RuCl2(CO)3 adsorbed on Al-terminated RuAl(100) precovered with 3.7 Cl per nm², lateral cell area: 1.07 nm² / rev-vdW-DF2 (remark: this method missed its lab check on clean surfaces; the search may have missed a lower arrangement of the layer) / E_ads (negative if bound) -4.10 eV
BF3 on the OH/H-terminated Si0.5Ge0.5(100) surface (OH on each dimer's Si, H on its Ge, on alternate sides of the row), molecular adsorbate, areal density 0.82 nm⁻² / HSE06-D3//r²SCAN+rVV10 (remark: not checked against measurements; one random arrangement of the alloy) / adsorption energy E_ads (negative = exothermic) -0.78 eV
SiMe3(NMe2) adsorbed on GaAs(100)-(2×2), ending in As-S pairs, molecular adsorbate, areal density 0.78 nm⁻² / rev-vdW-DF2//r²SCAN+rVV10 (remark: not checked against measurements) / adsorption energy E_ads (negative = exothermic) -0.63 eV
HI adsorbate on Ir(111) with a preadsorbed Me-amd density of 2.5 nm⁻², 1.61 nm² cell, Me-amd: N,N'-dimethylacetamidinate / rev-vdW-DF2 (remark: this method missed its lab check on clean surfaces) / E_ads (negative if bound) -0.63 eV
Sn(NMe2)4 adsorbed on bare bixbyite Y2O3(111), molecular adsorbate, areal density 0.52 nm⁻² / ωB97M-V//r²SCAN+rVV10 (remark: not checked against measurements) / adsorption energy E_ads (negative = exothermic) -2.95 eV
AlH3(N(CH3)3) adsorbed on Rh(111) precovered with 1.3 hfac per nm², 1.57 nm² cell, hfac: hexafluoroacetylacetonate / r²SCAN+rVV10//rev-vdW-DF2 (remark: the same calculation in rev-vdW-DF2 missed its lab check on clean surfaces; it may split as it lands; the slab's lower magnetic state isn't used) / E_ads (negative if bound) -5.20 eV
SiH3CH3 adsorbed on Si-terminated tetragonal MoSi2(112) precovered with 19.4 Mo per nm², 1.24 nm² cell / rev-vdW-DF2 (remark: this method missed its lab check on clean surfaces; an adsorbed state may be short-lived; it may split as it lands) / E_ads (negative if bound) -2.14 eV
Ti(CH3)Cl3/C54-TiSi2(111) (Si termination, H precoverage 17.6 nm⁻²), lateral cell area: 1.36 nm² / RPBE//rev-vdW-DF2 (remark: the same calculation in rev-vdW-DF2 missed its lab check on clean surfaces; the surface itself rearranges; the layer rearranges into a higher form than its reference, and a lower one may exist; it may split as it lands; the layer has a lower arrangement that the search missed; the search may have missed a lower arrangement of the layer; may include a further rebuilding of the surface) / E_ads (negative if bound) 1.29 eV
BF3 on unpassivated GaN(10-10), molecular adsorbate, areal density 1.01 nm⁻² / rev-vdW-DF2//r²SCAN+rVV10 (remark: not checked against measurements; partly dissociated, with a bond stretched by over 18%) / adsorption energy E_ads (negative = exothermic) -1.85 eV
XeF2 adsorbed on Ge(100)-(2×1), with one OH and one H on each dimer, and every OH on the same side of the row, coverage 0.78 per nm², intact / RPBE-D3//r²SCAN+rVV10 (remark: not checked against measurements; at best metastable, as a reacted form is lower in r2SCAN+rVV10) / adsorption energy E_ads (negative = exothermic) -0.37 eV
tBuNH2 adsorbed on bare monoclinic HfO2(-111), molecular adsorbate, areal density 0.76 nm⁻² / rev-vdW-DF2//r²SCAN+rVV10 / adsorption energy E_ads (negative = exothermic) -1.53 eV
Ni(iPr-amd)2 adsorbed on Ni/Si-terminated NiSi(111) precovered with 1.3 N(CH3)2 per nm², 1.54 nm² cell, iPr-amd: N,N'-diisopropylacetamidinate / r²SCAN+rVV10//rev-vdW-DF2 (remark: the same calculation in rev-vdW-DF2 missed its lab check on clean surfaces; the layer rearranges into a higher form than its reference, and a lower one may exist) / E_ads (negative if bound) -3.19 eV / coverage-induced change in adsorption energy from the clean surface (positive if weaker) 0.69 eV
CH3 on the Si-terminated (112) surface of tetragonal WSi2 bearing 4.8 CH species per nm², lateral cell area: 1.24 nm² / optB88-vdW//rev-vdW-DF2 (remark: the same calculation in rev-vdW-DF2 missed its lab check on clean surfaces; the surface itself rearranges) / E_ads (negative if bound) -2.96 eV / coverage-induced change in adsorption energy from the clean surface (positive if weaker) -0.09 eV
Al(C2H5)3 adsorbed on Al-terminated θ-CuAl2(001) precovered with 3.3 (Cp) per nm², lateral cell area: 1.83 nm² / r²SCAN+rVV10//rev-vdW-DF2 (remark: the same calculation in rev-vdW-DF2 missed its lab check on clean surfaces) / E_ads (negative if bound) -1.09 eV
MoO2(acac)2 adsorbed on Mo(110) precovered with 9.1 NH per nm², 1.75 nm² cell, acac: acetylacetonate / RPBE//rev-vdW-DF2 (remark: the same calculation in rev-vdW-DF2 missed its lab check on clean surfaces; the layer rearranges into a higher form than its reference, and a lower one may exist; the layer has a lower arrangement that the search missed) / E_ads (negative if bound) -0.77 eV
SiH3N(CH3)2 adsorbed on Co/Si-terminated CoSi(100) precovered with 3.4 CH2CHCH2 per nm², 1.17 nm² cell / optB88-vdW//rev-vdW-DF2 (remark: the same calculation in rev-vdW-DF2 missed its lab check on clean surfaces; an adsorbed state may be short-lived; it may split as it lands) / E_ads (negative if bound) -0.81 eV / coverage-induced change in adsorption energy from the clean surface (positive if weaker) 1.16 eV
NiCp(NO) adsorbed on Si-terminated NiSi2(111) precovered with 5.2 CH3 per nm², lateral cell area: 1.15 nm² / rev-vdW-DF2 (remark: this method missed its lab check on clean surfaces) / E_ads (negative if bound) -1.00 eV / coverage-induced change in adsorption energy from the clean surface (positive if weaker) 0.54 eV
SiCl3F on Si-terminated HfSi(210) (b < c < a setting) / RPBE//rev-vdW-DF2 (remark: the same calculation in rev-vdW-DF2 missed its lab check) / E_ads (negative if bound) 0.18 eV / formation energy with HF(g), SiH4(g), HCl(g) and H2(g) as reference species -3.04 eV
AlBr2(N(CH3)2) adsorbed on Al-terminated D0₂₃-ZrAl3(110) / RPBE//rev-vdW-DF2 (remark: the same calculation in rev-vdW-DF2 missed its lab check) / E_ads (negative if bound) -1.52 eV / ΔE_f (vs. Al(s), HBr(g), CH4(g), NH3(g), H2(g)) -1.50 eV
B2H6 adsorbed on the clean Al(111) surface, molecular adsorbate, areal density 0.91 nm⁻² / r²SCAN+rVV10 (remark: this method missed its lab check) / adsorption energy E_ads (negative = exothermic) -0.21 eV
CH4 + bare rutile GeO2(110) system, molecular adsorbate, areal density 0.93 nm⁻² / r²SCAN+rVV10 (remark: depends on the slab's thickness) / adsorption energy E_ads (negative = exothermic) -0.30 eV
HCHO adsorbed on Ru(0001) already carrying 2.0 CH2CHCHCH2 adsorbates per square nanometre, lateral cell area: 1.02 nm² / rev-vdW-DF2 (remark: this method missed its lab check on clean surfaces) / E_ads (negative if bound) -1.50 eV / coverage-induced change in adsorption energy from the clean surface (positive if weaker) -0.10 eV
N2 on fluorinated rutile TiO2(110) (5.2 terminal F and 5.2 bridging F per nm²), molecular adsorbate, areal density 0.87 nm⁻² / RPBE-D3//r²SCAN+rVV10 (remark: not checked against measurements; depends on the slab's thickness; the surface is metastable, as it has a lower form) / adsorption energy E_ads (negative = exothermic) -0.12 eV
TaBr5 on Al-terminated Al3Ta(110) with a preadsorbed C2H5 density of 5.0 × 10¹⁴ cm⁻², lateral cell area: 1.4 nm² / rev-vdW-DF2 (remark: this method missed its lab check on clean surfaces) / E_ads (negative if bound) -0.51 eV
SiF2I2 adsorbed on the Si/Ti-terminated Ti5Si3(0001) surface / RPBE//rev-vdW-DF2 (remark: the same calculation in rev-vdW-DF2 missed its lab check; the program warned about an electronic state; an adsorbate has partly split) / E_ads (negative if bound) -1.25 eV / formation energy with HF(g), SiH4(g), HI(g) and H2(g) as reference species -4.62 eV
HBr adsorbed on Sc/Si-terminated ScSi(010) (axes c < a < b) / rev-vdW-DF2 (remark: this method missed its lab check; some starts fell apart, so it may be short-lived) / E_ads (negative if bound) -0.47 eV
EtOH adsorbed on amorphous Ta2O5 with 4.7 OH per nm², molecular adsorbate, areal density 0.79 nm⁻² / RPBE-D3//r²SCAN+rVV10 (remark: not checked against measurements; one small patch, and a learned potential made the glass; the surface is metastable, as it has a lower form) / adsorption energy E_ads (negative = exothermic) -0.87 eV
Ta(NMe2)5 adsorbed on Si(111), with one Cl on each top Si atom, coverage 0.87 per nm², intact / RPBE-D3//r²SCAN+rVV10 (remark: not checked against measurements; the gap nearly closes, so it's sensitive to the cell and method) / adsorption energy E_ads (negative = exothermic) -0.59 eV
O2 adsorbed on monolayer MoSe2 (freestanding), molecular adsorbate, areal density 0.66 nm⁻² / RPBE-D3//r²SCAN+rVV10 (remark: not checked against measurements; at best metastable, as a reacted form is lower in r2SCAN+rVV10) / adsorption energy E_ads (negative = exothermic) -0.09 eV
InMe3 adsorbed on chlorinated α-Al2O3(0001), with 5.1 terminal Cl and 5.1 bridging OH per nm², coverage 0.73 per nm², intact / ωB97M-V//r²SCAN+rVV10 (remark: not checked against measurements; at best metastable, as a reacted form is lower in r2SCAN+rVV10) / adsorption energy E_ads (negative = exothermic) -0.52 eV
pyridine/clean InAs(110), molecular adsorbate, areal density 0.64 nm⁻² / RPBE-D3//r²SCAN+rVV10 (remark: the same calculation in r2SCAN+rVV10 missed its lab check) / adsorption energy E_ads (negative = exothermic) -0.96 eV
Si3H8 adsorbed on Si-terminated PtSi(011) (axes b < a < c) precovered with 4.4 PF3 per nm², lateral cell area: 1.58 nm² / rev-vdW-DF2 (remark: this method missed its lab check on clean surfaces; the layer has a lower arrangement that the search missed; the search may have missed a lower arrangement of the layer) / E_ads (negative if bound) -0.51 eV / coverage-induced change in adsorption energy from the clean surface (positive if weaker) -0.03 eV